GdPdZn in P-62m; r2SCAN; net moment 0.00 μB per atom
AuGaCl4 in P-1; rev-vdW-DF2; net moment 0.00 μB per atom